Formula, System, Theory, Remark, Result
MgZnO2 (Pmc2₁) containing 6.6×10²⁰ cm⁻³ Nb dopants on Zn sites (Nb occupancy of 3.12% of the Zn sites), "ordered alloy, periodically repeated neutral dopants, lattice constants fixed at the undoped r2SCAN values, no SOC", TASK on r2SCAN geometries, not checked against measurements, "majority-spin VB edge shift (doped − undoped), lowest split level -0.078 eV; spectral weight w of the lowest-lying sublevel of the majority-spin valence-band edge 34 %; change in energy with doping of the next-to-lowest level split from the top of the valence band, for majority spin 0.035 eV; majority-spin spectral weight of the second-lowest level of the split valence band edge 56 %"
crystalline BP (F-43m) containing 6.25 Cd_B impurities per hundred B sites (2.7×10²¹ cm⁻³), "without spin-orbit coupling, periodic arrangement of neutral dopant atoms, undoped bulk r2SCAN cell dimensions", LAK on r2SCAN geometries, not checked against measurements; its carriers are neither clearly free nor bound; the valence band edge is ill-defined, valence band edge shift due to doping (lowest split component) -1.074 eV; VBM spectral weight (lowest split component) 35 %; doping-induced shift of the second-lowest sublevel of the split valence band edge 0.781 eV; spectral weight of the second-lowest VBM-derived level 57 %
Fd-3m Si with [Be_Si] = 1.5×10²¹ cm⁻³ (3.12% of lattice sites), "without spin-orbit coupling, periodic arrangement of neutral dopant atoms, undoped bulk r2SCAN cell dimensions", LAK on r2SCAN geometries, not checked against measurements, valence band edge shift due to doping (lowest split component) -0.784 eV; VBM spectral weight (lowest split component) 9 %; doping-induced shift of the second-lowest sublevel of the split valence band edge 0.349 eV; spectral weight of the second-lowest VBM-derived level 90 %
P63mc phase of ZnO incorporating 1.2×10²¹ P atoms per cm³ in place of 2.78% of its Zn atoms, "q = 0 dopants in a periodic supercell, undoped-host r2SCAN lattice parameters, site symmetry Cs, scalar-relativistic", r²SCAN, "not checked against measurements; another form is close in energy, and other methods may prefer it", valence band edge shift due to doping (lowest split component) -0.042 eV; VBM spectral weight (lowest split component) 34 %; doping-induced shift of the second-lowest sublevel of the split valence band edge 0.044 eV; spectral weight of the second-lowest VBM-derived level 35 %
"Pb-doped 3C-SiC (F-43m, 7.6×10²⁰ cm⁻³, 1.56% of C sites substituted)", "without spin-orbit coupling, periodic arrangement of neutral dopant atoms, undoped bulk r2SCAN cell dimensions", HSE06 on r2SCAN geometries, not checked against measurements, valence band edge shift due to doping (lowest split component) -0.134 eV; VBM spectral weight (lowest split component) 85 %; doping-induced shift of the second-lowest sublevel of the split valence band edge 1.286 eV; spectral weight of the second-lowest VBM-derived level 11 %
2H-MoS2 (P63/mmc) doped on the Mo site to Ti/(Ti + Mo) = 12.5% (2.3×10²¹ cm⁻³), "ordered uncharged dopants in a bulk layered crystal, r2SCAN+rVV10-optimized lattice of the undoped material, spin-orbit effects ignored", HSE06 on r2SCAN+rVV10 geometries, not checked against measurements; its carriers are neither clearly free nor bound; the valence band edge is ill-defined, valence band edge shift due to doping (lowest split component) -0.631 eV; VBM spectral weight (lowest split component) 23 %; doping-induced shift of the second-lowest sublevel of the split valence band edge 0.632 eV; spectral weight of the second-lowest VBM-derived level 74 %
Si-doped 2H-WS2 (P63/mmc) with 2.08% of S sites substituted (7.7×10²⁰ cm⁻³), "ordered uncharged dopants in a bulk layered crystal, r2SCAN+rVV10-optimized lattice of the undoped material, spin-orbit effects ignored", TASK on r2SCAN+rVV10 geometries, not checked against measurements; the valence band edge is ill-defined, valence band edge shift due to doping (lowest split component) -0.272 eV; VBM spectral weight (lowest split component) 46 %; doping-induced shift of the second-lowest sublevel of the split valence band edge 0.395 eV; spectral weight of the second-lowest VBM-derived level 51 %
heavily Tl-doped 4H-SiC (P6_3mc) with 2.78% substitution on the C sublattice (1.3×10²¹ cm⁻³), "dopants: neutral and periodic, site: hexagonal, neighbors: 4 Si, lattice: undoped r2SCAN, site symmetry: 3m, SOC: off", HSE06 on r2SCAN geometries, "not checked against measurements; another form is close in energy, and other methods may prefer it", "majority-spin VB edge shift (doped − undoped), lowest split level -0.192 eV; spectral weight w of the lowest-lying sublevel of the majority-spin valence-band edge 81 %; change in energy with doping of the next-to-lowest level split from the top of the valence band, for majority spin 2.042 eV; majority-spin spectral weight of the second-lowest level of the split valence band edge 10 %"
wurtzite CdS (P6₃mc) containing 1.2×10²¹ cm⁻³ of Al on the Cd site (6.25% substitution), "periodic impurity array (q = 0), undoped r2SCAN+rVV10 latt. params., w/o SOC", HSE06 on r2SCAN geometries, not checked against measurements, valence band edge shift due to doping (lowest split component) -0.579 eV; VBM spectral weight (lowest split component) 8 %; doping-induced shift of the second-lowest sublevel of the split valence band edge -0.070 eV; spectral weight of the second-lowest VBM-derived level 81 %